Within r2SCANh, Hg2SSe (P3m1) (remark: doubtful: the k-mesh, or the interpolation on it, may be too coarse) is found to have a calculated band gap of 0.2 eV.

Within DFT (PBE), Cs2GeI6 (Fm-3m) is found to have a volume of 46 Å³ per atom.

Within PW91, SnSi2C3 (P3m1) is found to have an E_form of 0.3 eV/atom.

2H-SiGe (under uniaxial strain of +1% in the [1-100] direction) was studied in DFT (r2SCAN), where its volume equals 21 Å³ per atom.

Within r2SCAN+SOC, HfZrTaN3 (P3m1) is found to have a calculated band gap of 0.0 eV.

Within DFT (PBE), TaGe (F-43m) (remark: doubtful: the cell is unstable against strain in DFT) is found to have an elastic constant C11 of 103.1 GPa, an elastic constant C12 of 89.55 GPa and an elastic constant C44 of -16.38 GPa.

body-centered cubic sodium was studied in rev-vdW-DF2, where its density of electronic states g(E) within roughly 0.2 eV on either side of the Fermi level equals 0.443 states/eV per atom and its Fermi velocity averaged over the Fermi surface equals 11.20 10⁵ m/s.

Within CHGNet 0.3.0 (machine-learned potential), PdNi (R-3m) ((0001)-plane biaxial strain: -1.5%) is found to have a volume of 13 Å³ per atom.